With PBEsol, we obtain for the neutral point defect V(Ta) (site 1 of 3) in CrTa5 (space group Cmmm) (24-atom cell, Ta-rich) a formation energy E_f of 3.87 eV.